First-principles data

Compound  Space group  Case  Functional  Result  experiment
orthorhombic AuSe₂  Pma2  -  DFT (r2SCAN)  mean Bader atomic volume of gold 23.2 Å^3; mean Bader atomic volume of selenium 24.0 Å^3  -
monoclinic protactinium(V) bromide  P2₁/c  -  r2SCAN+rVV10  mean Bader charge on protactinium atoms 2.42 e; mean Bader charge on bromine atoms -0.48 e  -
orthorhombic Ca₂GeN₂  Cmce  -  DFT (r2SCAN)  small-sphere absorption in water over the 400–700 nm range 4.9 μm²/μm³; small-sphere absorption in water over the 700–1350 nm range 9.9 μm²/μm³  -
orthorhombic YCo₂Si  Cmcm  -  DFT (r2SCAN)  shear modulus μ 71.9 GPa; Young's modulus (Y) 183 GPa; Poisson ratio 0.27; ρ_calc 6.32 g cm⁻³; bulk modulus under hydrostatic loading 133 GPa; universal anisotropy index A^U 0.14  -
orthorhombic CuHgSCl  Pmma  -  r2SCAN+rVV10  E above hull 16 meV atom⁻¹; atomisation energy per atom 2.81 eV/atom; ρ_calc 6.23 g cm⁻³; formation energy per atom including spin-orbit coupling -0.500 eV/atom  CuHgSCl (orthorhombic): density = 6.16 g/cm³ (298 K, experimental density)
orthorhombic RbKPuO₄  Cmcm  -  r2SCAN shifted to the HSE06 gap  refractive index for 589 nm light polarised parallel to the a-axis 2.00; refractive index along the b axis at 589 nm 1.97; n (E ∥ c, λ = 589 nm) 2.00  -
monoclinic ordered SnSe₀.₅S₀.₅  P2₁/m  Sn-119 Mossbauer data  r2SCAN+rVV10  mean isomer shift δ with respect to CaSnO₃ or SnO₂ 3.28 mm/s  -
monoclinic TlCaMnBr₅  C2/c  -  r2SCAN+U+rVV10  VB1–VB2 splitting in the spin channel of the VBM 0.09 eV  -
Ag2IrF7  C2/c  -  r2SCAN shifted to the HSE06 gap  long-wavelength refractive index 1.95; ion-clamped dielectric constant 3.79; index of refraction n for 589 nm light 2.10; birefringence in the long-wavelength limit 0.245; 589 nm birefringence 0.388; lowest photon energy with direct absorption coefficient α_dir ≥ 1 μm⁻¹ 2.57 eV  -
Fe2TaS3  P21/m  -  r2SCAN+rVV10  bulk modulus B 40 GPa  -
rhombohedral Sc₂NTe  R3̄m  -  DFT (r2SCAN)  perceptual lightness L* 66; CIELAB a* (+ red, − green) -1; CIELAB b* -1; chroma in the CIE L*a*b* colour space 1  -
Sr2SmCu2NbO8  I4/mcm  -  DFT (r2SCAN)  Néel temperature TN with the 4f magnetic moments neglected 245 K; mean-field transition temperature TMF without 4f moments 407 K; Curie–Weiss temperature excluding 4f moments -310 K  -